Relaxed structures from a DFT study of Hf on Y's site next to a vacancy of Y in Y2O3 (Ia-3)

They can include metastable forms and reference structures, such as a clean host or a free molecule. Learned potentials proposed many of the starting structures, and made any amorphous part.

A periodic cell (HfO96Y62, charge -2), relaxed in HSE06:
159
Lattice="0 -10.5872 -10.5872 10.5872 0 10.5872 -10.5872 -10.5872 0" pbc="T T T"
O -1.693 -11.846 -9.398
O -4.165 -14.274 -9.314
O -6.574 -17.029 -8.972
Y -0.337 -10.594 -7.959
Y -7.948 -18.523 -7.922
Y -4.946 -15.872 -7.935
Y -2.644 -13.225 -7.929
O -6.57 -14.721 -6.902
O -4.04 -11.736 -6.877
O 1.273 -9.404 -6.88
O -6.375 -19.564 -6.638
O -4.128 -17.47 -6.558
O -1.178 -12.171 -6.549
O -8.988 -17.14 -6.442
O -3.703 -14.612 -6.436
O -1.618 -9.291 -6.428
Y -5.294 -13.232 -5.634
Y -0.009 -7.938 -5.626
Y -2.615 -16.224 -5.305
Y -7.941 -15.53 -5.289
Y -2.647 -10.921 -5.288
Y 2.666 -10.264 -5.329
Y -5.277 -18.527 -4.958
Y 0.002 -13.26 -4.964
O -3.675 -19.908 -4.152
O -6.889 -17.157 -4.158
O 1.619 -11.848 -4.156
O -1.623 -14.617 -4.112
O -3.699 -9.301 -4.113
O -1.14 -17.49 -4.031
O -6.444 -14.293 -4.031
O -4.142 -12.189 -4.02
O 1.151 -8.979 -4.022
O -1.173 -6.891 -4.007
O -4.005 -17.05 -3.695
O -9.321 -14.731 -3.695
O -1.287 -11.729 -3.675
O 4.03 -9.426 -3.722
O 1.263 -14.695 -3.599
Y -2.627 -18.539 -2.655
Y 2.637 -13.226 -2.652
Y 0.338 -10.585 -2.658
Y 5.641 -10.599 -2.679
Y 2.649 -7.948 -2.66
Y -5.627 -15.887 -2.645
Y -0.341 -15.879 -2.641
Y -7.931 -13.247 -2.631
Y -2.642 -13.234 -2.647
Y -4.952 -10.593 -2.64
Y -2.662 -7.926 -2.631
Y -0.35 -5.278 -2.618
O -1.25 -20.03 -1.604
O 1.269 -17.054 -1.589
O -4.008 -14.731 -1.609
O -6.551 -11.779 -1.634
O 4.025 -11.724 -1.599
O -1.293 -9.436 -1.596
O 1.263 -6.484 -1.636
O -1.159 -14.282 -1.262
O -9.408 -12.22 -1.319
O 1.146 -12.176 -1.268
O 6.46 -8.991 -1.293
O 4.155 -6.924 -1.306
O -1.196 -3.667 -1.274
O -1.596 -17.17 -1.159
O -6.869 -14.622 -1.16
O -3.671 -11.858 -1.17
O 6.89 -11.852 -1.186
O 1.603 -9.326 -1.169
O -4.152 -8.984 -1.23
O 3.68 -14.603 -1.142
O -1.611 -6.556 -1.142
Y 5.291 -13.228 -0.353
Y 0.015 -18.558 -0.34
Y -5.28 -13.222 -0.329
Y -0.001 -7.95 -0.348
Y 2.642 -16.227 0.001
Y -2.648 -15.551 -0.002
Y 2.646 -10.93 -0.004
Y -2.682 -10.246 0.018
Y 7.937 -10.245 0.002
Y 2.623 -5.642 -0.002
Y -2.648 -4.923 0.011
Y -7.912 -10.953 0.064
Y -0.001 -13.233 0.339
Y 5.296 -7.943 0.331
Y -5.315 -7.941 0.384
Y 0.041 -2.618 0.367
O 1.374 -4.191 0.919
O -1.598 -11.854 1.137
O 3.705 -9.336 1.146
O 6.913 -6.588 1.14
O 1.601 -14.611 1.16
O -6.097 -11.874 1.209
O -3.701 -6.577 1.162
O 1.158 -17.487 1.279
O -4.129 -14.299 1.259
O 4.129 -12.198 1.27
O -6.878 -9.325 1.265
O -1.203 -8.993 1.267
O 9.41 -8.964 1.27
O 1.184 -7.003 1.256
O 1.124 -0.943 1.391
O -1.268 -14.72 1.598
O 1.267 -11.748 1.603
O 6.559 -9.433 1.603
O 4.036 -6.475 1.582
O -1.337 -4.127 1.635
O -4.1 -9.457 1.704
Y 0.341 -15.877 2.649
Y -2.666 -13.231 2.613
Y 2.645 -13.231 2.645
Y -0.355 -10.589 2.642
Y 4.949 -10.589 2.647
Y 2.656 -7.944 2.636
Y 7.937 -7.941 2.649
Y 0.363 -5.253 2.604
Hf -5.645 -10.607 2.664
Y -2.651 -7.939 2.667
Y 5.618 -5.296 2.663
O -4.038 -11.648 3.555
O 1.273 -9.464 3.685
O -1.273 -6.486 3.673
O 9.319 -6.441 3.693
O 4.162 -4.348 3.895
O 1.155 -14.271 4.02
O -1.174 -12.198 4.011
O 4.153 -8.997 4.029
O 6.468 -6.902 4.033
O 3.682 -11.864 4.133
O -1.6 -9.328 4.131
O 1.637 -6.632 4.12
O 6.961 -3.983 4.116
O 3.934 -1.052 4.148
O 0.923 -3.925 4.179
Y 0.02 -7.94 4.928
Y 5.211 -2.672 4.877
Y 2.602 -4.933 5.241
Y -2.661 -10.946 5.27
Y 2.651 -10.242 5.294
Y 7.936 -5.624 5.29
Y -0.003 -13.232 5.64
Y 5.28 -7.914 5.645
O 1.613 -11.867 6.435
O 3.672 -6.56 6.482
O 8.991 -4.023 6.456
O 6.457 -1.608 6.512
O 1.166 -8.99 6.566
O 4.123 -3.632 6.596
O -1.268 -11.738 6.883
O 4.028 -9.426 6.901
O 6.553 -6.434 6.906
Y 0.373 -10.607 7.949
Y 2.65 -7.942 7.944
Y 4.918 -5.27 7.928
Y 7.929 -2.647 7.924
O 6.547 -4.125 8.979
O 4.134 -6.898 9.34
O 1.649 -9.327 9.44

A periodic cell (HfO96Y62, charge -2), relaxed in DD-r2SCAN (26.7% exact exchange):
159
Lattice="0 -10.5661 -10.5661 10.5661 0 10.5661 -10.5661 -10.5661 0" pbc="T T T"
O -1.689 -11.822 -9.377
O -4.157 -14.244 -9.294
O -6.562 -16.995 -8.953
Y -7.933 -18.486 -7.906
Y -4.939 -15.841 -7.918
Y -2.639 -13.199 -7.91
Y -0.336 -10.571 -7.939
O -6.558 -14.691 -6.888
O -4.033 -11.713 -6.862
O 1.268 -9.382 -6.865
O -6.361 -19.527 -6.625
O -4.12 -17.435 -6.545
O -1.178 -12.145 -6.533
O -8.971 -17.105 -6.428
O -3.696 -14.583 -6.422
O -1.616 -9.272 -6.414
Y -5.285 -13.206 -5.62
Y -0.01 -7.92 -5.612
Y -2.608 -16.189 -5.294
Y -7.925 -15.501 -5.278
Y -2.643 -10.896 -5.275
Y 2.659 -10.244 -5.318
Y 0 -13.23 -4.954
Y -5.266 -18.49 -4.95
O -3.668 -19.868 -4.143
O -6.875 -17.122 -4.15
O -1.62 -14.587 -4.102
O 1.615 -11.822 -4.145
O -3.693 -9.281 -4.104
O -1.137 -17.455 -4.022
O -6.433 -14.264 -4.022
O -4.135 -12.164 -4.011
O 1.149 -8.96 -4.013
O -1.172 -6.876 -3.997
O -3.996 -17.016 -3.688
O -9.303 -14.701 -3.687
O -1.285 -11.705 -3.666
O 4.022 -9.407 -3.715
O 1.26 -14.664 -3.592
Y 0.334 -10.562 -2.652
Y 5.628 -10.577 -2.674
Y 2.644 -7.932 -2.655
Y -2.621 -18.503 -2.65
Y -5.613 -15.856 -2.641
Y -0.338 -15.847 -2.635
Y -7.917 -13.222 -2.625
Y -2.637 -13.207 -2.64
Y 2.632 -13.197 -2.645
Y -4.945 -10.571 -2.633
Y -2.658 -7.909 -2.623
Y -0.348 -5.266 -2.611
O -1.247 -19.991 -1.6
O 1.266 -17.02 -1.585
O -4.001 -14.702 -1.606
O -6.538 -11.756 -1.629
O 4.017 -11.7 -1.595
O -1.292 -9.417 -1.592
O 1.26 -6.471 -1.632
O -1.157 -14.253 -1.258
O -9.389 -12.195 -1.313
O 1.143 -12.151 -1.265
O 6.447 -8.973 -1.29
O 4.146 -6.911 -1.304
O -1.194 -3.657 -1.27
O -1.592 -17.136 -1.156
O -6.855 -14.595 -1.159
O -3.665 -11.834 -1.167
O 6.876 -11.828 -1.184
O 1.599 -9.307 -1.166
O -4.145 -8.966 -1.226
O 3.671 -14.573 -1.139
O -1.608 -6.542 -1.138
Y 0.015 -18.522 -0.336
Y -5.27 -13.197 -0.326
Y 5.28 -13.2 -0.349
Y -0.002 -7.934 -0.345
Y 2.636 -16.191 0.002
Y -2.642 -15.522 -0.001
Y 2.64 -10.906 -0.002
Y -2.68 -10.228 0.02
Y 7.922 -10.226 0.003
Y 2.621 -5.631 -0.002
Y -2.643 -4.914 0.012
Y -7.894 -10.932 0.066
Y -0.001 -13.206 0.337
Y 5.286 -7.929 0.329
Y -5.306 -7.925 0.383
Y 0.039 -2.611 0.368
O 1.372 -4.182 0.915
O -1.596 -11.829 1.136
O 3.697 -9.317 1.145
O 6.899 -6.575 1.139
O 1.597 -14.581 1.158
O -6.079 -11.847 1.207
O -3.694 -6.563 1.16
O 1.156 -17.452 1.277
O -4.119 -14.271 1.255
O 4.12 -12.173 1.269
O -6.862 -9.308 1.266
O -1.202 -8.975 1.264
O 9.39 -8.946 1.269
O 1.182 -6.988 1.255
O 1.123 -0.939 1.392
O -1.266 -14.689 1.596
O 1.263 -11.724 1.601
O 6.545 -9.414 1.6
O 4.03 -6.464 1.578
O -1.334 -4.118 1.632
O -4.094 -9.438 1.704
Y 0.338 -15.845 2.645
Y -2.662 -13.203 2.608
Y 2.639 -13.205 2.641
Y -0.352 -10.567 2.637
Y 4.941 -10.568 2.642
Y 2.652 -7.928 2.633
Y 7.92 -7.924 2.645
Y 0.363 -5.244 2.599
Hf -5.633 -10.583 2.66
Y -2.646 -7.922 2.661
Y 5.606 -5.286 2.656
O -4.033 -11.622 3.548
O 1.272 -9.444 3.678
O -1.269 -6.473 3.664
O 9.3 -6.428 3.686
O 4.152 -4.339 3.885
O 1.152 -14.242 4.013
O -1.172 -12.174 4.003
O 4.144 -8.979 4.023
O 6.455 -6.888 4.026
O 3.675 -11.84 4.125
O -1.598 -9.309 4.123
O 1.634 -6.618 4.113
O 6.945 -3.974 4.107
O 3.924 -1.047 4.135
O 0.918 -3.915 4.171
Y 0.02 -7.923 4.92
Y 5.2 -2.664 4.866
Y 2.595 -4.922 5.232
Y -2.657 -10.922 5.259
Y 2.646 -10.223 5.285
Y 7.919 -5.61 5.281
Y -0.004 -13.205 5.627
Y 5.268 -7.897 5.632
O 1.61 -11.844 6.424
O 8.972 -4.014 6.444
O 3.663 -6.544 6.469
O 6.442 -1.605 6.498
O 1.163 -8.972 6.554
O 4.114 -3.623 6.582
O -1.266 -11.713 6.87
O 4.019 -9.406 6.889
O 6.539 -6.419 6.894
Y 0.371 -10.586 7.935
Y 2.644 -7.925 7.929
Y 4.909 -5.258 7.912
Y 7.912 -2.641 7.908
O 6.533 -4.116 8.962
O 4.126 -6.883 9.321
O 1.648 -9.309 9.423

A periodic cell (HfO96Y62, charge -2), relaxed in r2SCAN:
159
Lattice="0 -10.6089 -10.6089 10.6089 0 10.6089 -10.6089 -10.6089 0" pbc="T T T"
O -1.695 -11.872 -9.417
O -4.176 -14.302 -9.33
O -6.59 -17.062 -8.989
Y -4.96 -15.905 -7.95
Y -0.336 -10.615 -7.972
Y -7.965 -18.562 -7.938
Y -2.649 -13.252 -7.943
O -6.586 -14.753 -6.916
O -4.047 -11.758 -6.89
O 1.275 -9.423 -6.894
O -6.384 -19.606 -6.654
O -4.139 -17.505 -6.573
O -1.18 -12.195 -6.562
O -9.007 -17.176 -6.452
O -3.711 -14.64 -6.446
O -1.623 -9.308 -6.438
Y -5.306 -13.259 -5.642
Y -0.009 -7.953 -5.634
Y -2.62 -16.255 -5.315
Y -7.958 -15.564 -5.299
Y -2.654 -10.94 -5.297
Y 2.67 -10.287 -5.341
Y -5.288 -18.566 -4.971
Y 0.002 -13.284 -4.976
O -3.683 -19.947 -4.162
O -6.904 -17.194 -4.168
O 1.623 -11.872 -4.165
O -1.626 -14.644 -4.122
O -3.707 -9.317 -4.122
O -1.14 -17.525 -4.036
O -6.457 -14.322 -4.036
O -4.153 -12.214 -4.025
O 1.152 -8.996 -4.028
O -1.175 -6.904 -4.011
O -4.011 -17.083 -3.702
O -9.339 -14.762 -3.702
O -1.292 -11.75 -3.681
O 4.036 -9.448 -3.73
O 1.267 -14.726 -3.607
Y -2.632 -18.577 -2.66
Y -5.635 -15.92 -2.651
Y -2.648 -13.26 -2.651
Y 2.643 -13.251 -2.657
Y 0.335 -10.605 -2.663
Y 5.65 -10.62 -2.685
Y 2.654 -7.964 -2.666
Y -0.339 -15.911 -2.646
Y -7.949 -13.275 -2.634
Y -4.966 -10.614 -2.643
Y -2.669 -7.941 -2.634
Y -0.349 -5.287 -2.622
O -1.254 -20.073 -1.606
O 1.273 -17.087 -1.592
O -4.015 -14.763 -1.612
O -6.567 -11.802 -1.635
O 4.032 -11.745 -1.602
O -1.299 -9.458 -1.598
O 1.267 -6.494 -1.638
O -1.16 -14.31 -1.265
O -9.43 -12.244 -1.32
O 1.146 -12.201 -1.273
O 6.471 -9.009 -1.297
O 4.165 -6.939 -1.311
O -1.196 -3.672 -1.277
O -1.599 -17.207 -1.158
O -6.883 -14.652 -1.161
O -3.68 -11.885 -1.169
O 6.904 -11.878 -1.186
O 1.606 -9.342 -1.169
O -4.164 -9.002 -1.233
O 3.686 -14.63 -1.142
O -1.615 -6.57 -1.141
Y 5.302 -13.254 -0.35
Y 0.015 -18.596 -0.336
Y -5.292 -13.25 -0.326
Y -0.002 -7.966 -0.345
Y 2.647 -16.256 0.002
Y -2.653 -15.586 -0.001
Y 2.651 -10.949 -0.003
Y -2.691 -10.269 0.021
Y 7.954 -10.268 0.003
Y 2.631 -5.652 -0.001
Y -2.654 -4.935 0.012
Y -7.927 -10.974 0.067
Y -0.001 -13.259 0.338
Y 5.307 -7.96 0.33
Y -5.327 -7.958 0.384
Y 0.04 -2.622 0.368
O 1.383 -4.193 0.925
O -1.602 -11.879 1.139
O 3.712 -9.353 1.148
O 6.927 -6.604 1.142
O 1.603 -14.638 1.161
O -6.107 -11.898 1.218
O -3.708 -6.592 1.163
O 1.159 -17.523 1.284
O -4.139 -14.329 1.263
O 4.139 -12.223 1.275
O -6.891 -9.343 1.267
O -1.204 -9.01 1.272
O 9.431 -8.983 1.276
O 1.185 -7.016 1.262
O 1.133 -0.949 1.403
O -1.273 -14.751 1.602
O 1.271 -11.769 1.608
O 6.574 -9.454 1.607
O 4.043 -6.487 1.586
O -1.341 -4.138 1.639
O -4.108 -9.479 1.711
Y -2.673 -13.257 2.619
Y -0.353 -10.61 2.648
Y 2.662 -7.96 2.644
Y 0.363 -5.265 2.61
Y 0.339 -15.909 2.656
Y 2.65 -13.258 2.651
Hf -5.654 -10.627 2.671
Y 4.962 -10.611 2.653
Y -2.657 -7.955 2.673
Y 7.952 -7.957 2.655
Y 5.626 -5.307 2.667
O -4.048 -11.667 3.562
O 1.278 -9.484 3.693
O -1.276 -6.496 3.68
O 9.335 -6.452 3.701
O 4.162 -4.35 3.895
O 1.154 -14.299 4.027
O -1.176 -12.224 4.017
O 4.163 -9.015 4.037
O 6.478 -6.915 4.04
O 3.689 -11.889 4.144
O -1.604 -9.345 4.142
O 1.64 -6.645 4.132
O 6.973 -3.989 4.127
O 3.937 -1.056 4.147
O 0.928 -3.925 4.181
Y 0.019 -7.956 4.941
Y 5.221 -2.674 4.886
Y -2.668 -10.965 5.281
Y 2.657 -10.265 5.306
Y 7.951 -5.632 5.302
Y 2.607 -4.943 5.253
Y -0.004 -13.258 5.649
Y 5.29 -7.93 5.655
O 1.617 -11.893 6.448
O 3.679 -6.573 6.492
O 9.009 -4.028 6.468
O 6.466 -1.611 6.526
O 1.166 -9.008 6.583
O 4.134 -3.638 6.609
O -1.273 -11.758 6.898
O 4.033 -9.447 6.917
O 6.567 -6.444 6.922
Y 4.93 -5.28 7.945
Y 7.944 -2.652 7.94
Y 0.371 -10.629 7.967
Y 2.655 -7.957 7.962
O 6.562 -4.135 8.997
O 4.145 -6.911 9.357
O 1.653 -9.345 9.464
